DFT results

Formula	Symmetry	System	experimental value	Theory	Result
Sr2ZnReO6	I4/m, No. 87	-	-	r²SCAN	calculated density 7.01 g/cm^3; energy above the lowest-energy combination of other phases 19 meV atom⁻¹; atomization energy per atom 5.37 eV per atom; total density of states (TDOS) at EF 0.25 per eV per atom
Lu3PdAl3Ge2	P-62m, No. 189	-	-	r²SCAN+rVV10	calculated density 8.55 g/cm^3; energy above the lowest-energy combination of other phases -48 meV atom⁻¹; atomization energy per atom 5.03 eV per atom; total density of states (TDOS) at EF 0.33 per eV per atom
C6O2N4F6	P21/c, No. 14	-	-	r²SCAN+rVV10	calculated density 2.19 g/cm^3; energy above the lowest-energy combination of other phases 340 meV atom⁻¹; atomization energy per atom 5.00 eV per atom
NaNb15N16	Fmm2	-	-	r²SCAN	calculated density 7.99 g/cm^3; energy above the lowest-energy combination of other phases 44 meV atom⁻¹; atomization energy per atom 6.70 eV per atom; total density of states (TDOS) at EF 0.25 per eV per atom
Ti2AlB2	P-6m2	-	-	r²SCAN	calculated density 3.99 g/cm^3; energy above the lowest-energy combination of other phases 17 meV atom⁻¹; atomization energy per atom 5.90 eV per atom; total density of states (TDOS) at EF 0.30 per eV per atom
Na2Ni7O14	P-1, No. 2	-	-	r²SCAN+U	calculated density 4.23 g/cm^3; energy above the lowest-energy combination of other phases 47 meV atom⁻¹
Sm10Sb3Te3	P-62m, No. 189	-	-	r²SCAN+rVV10	calculated density 8.18 g/cm^3; energy above the lowest-energy combination of other phases 2 meV atom⁻¹; total density of states (TDOS) at EF 0.53 per eV per atom
dititanium nitride	Fd-3m, No. 227	-	Ti2N (P42/mnm): density = 4.91 g/cm³ (X-ray density)	r²SCAN	calculated density 4.92 g/cm^3; energy above the lowest-energy combination of other phases 90 meV atom⁻¹; atomization energy per atom 6.09 eV per atom; total density of states (TDOS) at EF 0.76 per eV per atom
In24RhAs7Se48	P1, No. 1	-	-	r²SCAN+rVV10	calculated density 5.47 g/cm^3; energy above the lowest-energy combination of other phases 45 meV atom⁻¹; atomization energy per atom 3.27 eV per atom
Li2CdSiSe4	I-4, No. 82	-	-	r²SCAN+rVV10	calculated density 4.08 g/cm^3; energy above the lowest-energy combination of other phases 7 meV atom⁻¹; atomization energy per atom 3.47 eV per atom
LaGeBi	Cmcm, No. 63	-	-	r²SCAN	calculated density 8.09 g/cm^3; energy above the lowest-energy combination of other phases 53 meV atom⁻¹; atomization energy per atom 4.19 eV per atom; total density of states (TDOS) at EF 0.29 per eV per atom
rubidium triborate	P212121, No. 19	-	-	r²SCAN	calculated density 2.86 g/cm^3; energy above the lowest-energy combination of other phases 1 meV atom⁻¹; atomization energy per atom 6.30 eV per atom
FeVTe2	P3m1	-	-	r²SCAN+rVV10	calculated density 5.81 g/cm^3; energy above the lowest-energy combination of other phases 205 meV atom⁻¹; atomization energy per atom 3.92 eV per atom; total density of states (TDOS) at EF 1.01 per eV per atom
FeSi23O48	C2, No. 5	-	-	r²SCAN	calculated density 2.66 g/cm^3; energy above the lowest-energy combination of other phases 22 meV atom⁻¹; atomization energy per atom 6.38 eV per atom
Pr2Co2I	P63/mmc, No. 194	-	-	r²SCAN	calculated density 6.81 g/cm^3; energy above the lowest-energy combination of other phases -74 meV atom⁻¹; total density of states (TDOS) at EF 0.52 per eV per atom
SmGaTe2	R-3m, No. 166	-	-	r²SCAN+rVV10	calculated density 6.26 g/cm^3; energy above the lowest-energy combination of other phases 106 meV atom⁻¹
MnSc16Ge15O56	R-3m, No. 166	-	-	r²SCAN	calculated density 5.17 g/cm^3; energy above the lowest-energy combination of other phases 0 meV atom⁻¹; atomization energy per atom 6.02 eV per atom
Pd5Si2	C2/c, No. 15	-	-	r²SCAN	calculated density 9.49 g/cm^3; energy above the lowest-energy combination of other phases 40 meV atom⁻¹; atomization energy per atom 4.86 eV per atom; total density of states (TDOS) at EF 0.31 per eV per atom
KInAl2Te4	I422, No. 97	-	-	r²SCAN	calculated density 4.69 g/cm^3; energy above the lowest-energy combination of other phases 7 meV atom⁻¹; atomization energy per atom 3.15 eV per atom
NbNi2Al5	I4/mmm, No. 139	-	-	r²SCAN	calculated density 5.19 g/cm^3; energy above the lowest-energy combination of other phases 28 meV atom⁻¹; atomization energy per atom 4.77 eV per atom; total density of states (TDOS) at EF 0.28 per eV per atom
Ni27Si36C	Cm, No. 8	nonmagnetic calculation	-	r²SCAN	calculated density 5.34 g/cm^3; atomization energy per atom 5.05 eV per atom; total density of states (TDOS) at EF 0.278 per eV per atom
CaYIn	P63/mmc	-	-	r²SCAN	calculated density 4.63 g/cm^3; energy above the lowest-energy combination of other phases -9 meV atom⁻¹; atomization energy per atom 3.38 eV per atom; total density of states (TDOS) at EF 0.15 per eV per atom
Hf3CuN	Cmcm, No. 63	-	-	r²SCAN	calculated density 12.91 g/cm^3; energy above the lowest-energy combination of other phases -40 meV atom⁻¹; atomization energy per atom 6.56 eV per atom; total density of states (TDOS) at EF 0.60 per eV per atom
BaCaO2	Pnma, No. 62	-	-	r²SCAN	calculated density 4.94 g/cm^3; energy above the lowest-energy combination of other phases 59 meV atom⁻¹; atomization energy per atom 5.38 eV per atom